Calculated properties

- ScTi4In5 (P4/mmm): MACE-MPA-0 (machine-learned potential) C44 72.83 GPa, VRH Poisson's ratio 0.275, aggregate compressional wave velocity V_P 4.730 km/s, polycrystalline transverse sound velocity 2.634 km/s, elastic-constant Debye temperature T_D 323.3 K
- ordered Ga0.8Al0.2As0.8Sb0.2 (R3m): DFT-PBEsol C44 34.20 GPa, VRH Poisson's ratio 0.257, Vickers hardness H_V from an empirical formula 5.678 GPa, aggregate compressional wave velocity V_P 4.765 km/s, polycrystalline transverse sound velocity 2.725 km/s, elastic-constant Debye temperature T_D 313.2 K
- SrMgLaIn (F-43m): DFT-PBEsol C44 33.78 GPa, VRH Poisson's ratio 0.252, aggregate compressional wave velocity V_P 3.627 km/s, polycrystalline transverse sound velocity 2.089 km/s, elastic-constant Debye temperature T_D 219.6 K
- CsHBr2 (I4/mcm): vdW-DF3-opt2 C44 4.01 GPa, maximum phonon frequency at Γ (simulation cell) 906.3 1/cm, VRH Poisson's ratio 0.337, aggregate compressional wave velocity V_P 2.278 km/s, polycrystalline transverse sound velocity 1.130 km/s, elastic-constant Debye temperature T_D 117.3 K
- ordered TiPtGe0.6Si0.4 (R3m): MACE-MPA-0+D3(BJ) (machine-learned potential) C44 54.35 GPa, VRH Poisson's ratio 0.357
- Ag8Al (I4/mmm): EAM (force field) C44 44.56 GPa, maximum phonon frequency at Γ (simulation cell) 215.2 1/cm, VRH Poisson's ratio 0.364, aggregate compressional wave velocity V_P 3.802 km/s, polycrystalline transverse sound velocity 1.756 km/s, elastic-constant Debye temperature T_D 229.1 K
- ordered Mg0.25Cd0.25Hg0.5Te (R3m): DFT-PBEsol C44 11.34 GPa, VRH Poisson's ratio 0.352, aggregate compressional wave velocity V_P 3.007 km/s, polycrystalline transverse sound velocity 1.438 km/s, elastic-constant Debye temperature T_D 148.4 K
- Cs2GeBrCl4I (I4mm): PET-OMat-S (machine-learned potential) C44 4.30 GPa, maximum phonon frequency at Γ (simulation cell) 265.6 1/cm, ΔH_mix relative to Cs2GeCl5I (I4mm) and Cs2GeBr5I (I4mm) 0.847 meV atom⁻¹, VRH Poisson's ratio 0.276, aggregate compressional wave velocity V_P 1.975 km/s, polycrystalline transverse sound velocity 1.099 km/s
- CdI2-type SiS2: PET-OMat-S+D3(BJ) (machine-learned potential) C44 10.08 GPa, VRH Poisson's ratio 0.258
- Co2AgAl4 (R3m): PET-OMat-S (machine-learned potential) C44 45.27 GPa, VRH Poisson's ratio 0.309, aggregate compressional wave velocity V_P 5.542 km/s, polycrystalline transverse sound velocity 2.915 km/s, elastic-constant Debye temperature T_D 398.8 K
- Co3Cu4 (R-3m): MACE-MPA-0 (machine-learned potential) C44 58.34 GPa, VRH Poisson's ratio 0.307
- BaAgF6 (C2/m): SevenNet-0 (machine-learned potential) (remark: doubtful) C44 11.15 GPa, VRH Poisson's ratio 0.378, aggregate compressional wave velocity V_P 3.799 km/s, polycrystalline transverse sound velocity 1.681 km/s, elastic-constant Debye temperature T_D 225.8 K